DFT results

Ru at the Mo/TiN coincidence phase boundary, (110) plane of Mo against the N-terminated (111) plane of TiN, one solute per 0.98 nm² of interface, lattice-matched at 14:13 surface cells with a 0.8° twist, mismatch strain of 0.2% and -2.7% taken up by TiN by DFT-r2SCAN (remark: this method missed its lab check; an idealized interface, with no sites tried inside the TiN; the fracture surfaces are metastable) => Rice-Wang embrittlement energy per solute atom, signed negative for embrittlers and positive for cohesion enhancers, solute ending up on the TiN fracture surface 0.55 eV, segregation-induced change in W_sep per unit area (solute staying on the TiN fracture surface) 0.09 J m-2
hydrogen at the coincidence-lattice interface between the (001) faces of W and TiN, one solute per 0.80 nm² of interface, lattice-matched at 8:9 surface cells with a 45° twist, mismatch strain of -0.2% and -0.2% taken up by TiN by RPBE (remark: the same calculation in r2SCAN missed its lab check; an idealized interface, with no sites tried inside the TiN) => effect of solute on work of separation, per solute atom, Rice-Wang (positive = cohesion-enhancing, negative = embrittling), W-side fracture surface carrying the solute -0.72 eV
Sb substituting for Si at the coincidence interface of Si-terminated NiSi2(111) with Ti-terminated TiN(111), one solute atom per 0.88 nm², matched at 7:12 surface cells, rotated by 10.9°, TiN strained by -2.8% and -2.8% by DFT-r2SCAN (remark: this method missed its lab check; an idealized interface, with no sites tried inside the TiN; the conductor would break within itself first) => Rice-Wang embrittlement energy per solute atom, signed negative for embrittlers and positive for cohesion enhancers, solute ending up on the NiSi2 fracture surface -1.52 eV, segregation-induced change in W_sep per unit area (solute staying on the NiSi2 fracture surface) -0.28 J m-2
Mn at the Ir(111)/TaN(0001) coincidence interface with Ta-terminated WC-type TaN, one solute per 1.02 nm² of interface, lattice-matched at 16:13 surface cells with a 13.9° twist, mismatch strain of 2.7% and 2.7% taken up by TaN by DFT-r2SCAN (remark: this method missed its lab check; an idealized interface, with no sites tried inside the TaN; the host has moments that may be an artifact; the conductor would break within itself first) => Rice-Wang embrittlement energy per solute atom, signed negative for embrittlers and positive for cohesion enhancers, solute ending up on the TaN fracture surface 0.76 eV, segregation-induced change in W_sep per unit area (solute staying on the TaN fracture surface) 0.12 J m-2
Si-site Mn at the (113) twin boundary in the C54 phase of TiSi2, 1 solute atom per 0.72 nm², axes chosen with a < b < c by DFT-PBEsol (remark: not checked against measurements; the fracture surfaces are metastable; may depend strongly on the coverage) => Rice-Wang strengthening energy per solute atom (positive = strengthening, negative = embrittling), solute left at its as-cleaved site 1.36 eV
P-doped Σ27(115)[1-10] STGB in fcc Cu, area per solute atom of 1.00 nm² by DFT-r2SCAN (remark: only its sign was checked against measurements) => solute-induced change in the work of separation per solute atom in the Rice-Wang model, lowest-energy site on either fracture surface (negative = embrittling) -1.06 eV, change in work of separation per area, solute in the most favourable surface site on either side of the fracture -0.17 J m-2
Ru in place of Al at the NiAl(110) / 3C-SiC(111) (Si-terminated) coincidence interface, one solute per 1.16 nm² of interface, lattice-matched at 10:14 surface cells with a 10.9° twist, mismatch strain of 1.4% and -0.6% taken up by SiC by RPBE (remark: the same calculation in r2SCAN missed its lab check; an idealized interface, with no sites tried inside the SiC) => Rice-Wang embrittlement energy per solute atom, signed negative for embrittlers and positive for cohesion enhancers, solute ending up on the NiAl fracture surface 0.44 eV
Co at the coincidence interface of Mo(110) with two sheets of graphene, area per solute 1.12 nm², commensurate at 16:22 surface cells, twist angle of 6.2°, in-plane strains of -0.1% and -2.6% in the graphene by rev-vdW-DF2 (remark: the same calculation in r2SCAN missed its lab check; an idealized interface, with no sites tried inside the graphene) => effect of solute on work of separation, per solute atom, Rice-Wang (positive = cohesion-enhancing, negative = embrittling), Mo-side fracture surface carrying the solute 0.10 eV
Mn at the coincidence interface of Cu(111) with Mo(110), one solute atom per 1.11 nm², matched at 10:8 surface cells, rotated by 5.3°, Mo strained by 0.3% and -1.7% by DFT-r2SCAN (remark: this method missed its lab check; an idealized interface, with no sites tried inside the Mo; the conductor would break within itself first) => effect of solute on work of separation, per solute atom, Rice-Wang (positive = cohesion-enhancing, negative = embrittling), Cu-side fracture surface carrying the solute 0.01 eV, Δ(2γ_int), solute on the Cu fracture surface 0.00 J m-2
phosphorus at the coincidence-lattice interface between the (001) faces of Cu and TiN, one solute per 0.83 nm² of interface, lattice-matched at 13:9 surface cells with a 33.7° twist, mismatch strain of 1.5% and 1.5% taken up by TiN by RPBE (remark: the same calculation in r2SCAN missed its lab check; an idealized interface, with no sites tried inside the TiN) => Rice-Wang embrittlement energy per solute atom, signed negative for embrittlers and positive for cohesion enhancers, solute ending up on the TiN fracture surface 0.68 eV
Mn substituting for Al at the coincidence interface of NiAl(110) with two sheets of graphene, one solute atom per 1.04 nm², matched at 9:20 surface cells, rotated by 30°, graphene strained by 0.8% and -1.2% by r2SCAN+rVV10 (remark: the same calculation in r2SCAN missed its lab check; an idealized interface, with no sites tried inside the graphene) => Rice-Wang embrittlement energy per solute atom, signed negative for embrittlers and positive for cohesion enhancers, solute ending up on the NiAl fracture surface 0.00 eV, segregation-induced change in W_sep per unit area (solute staying on the NiAl fracture surface) 0.00 J m-2
Ti substituting for Co at the coincidence interface of Si-terminated CoSi2(111) with N-terminated WC-type TaN(0001), one solute atom per 0.86 nm², matched at 7:12 surface cells, rotated by 10.9°, TaN strained by -2.2% and -2.2% by RPBE (remark: the same calculation in r2SCAN missed its lab check; an idealized interface, with no sites tried inside the TaN; a lower structure may exist; the clean interface may be only metastable; the conductor would break within itself first; the fracture surfaces are metastable) => Rice-Wang embrittlement energy per solute atom, signed negative for embrittlers and positive for cohesion enhancers, solute ending up on the CoSi2 fracture surface 2.34 eV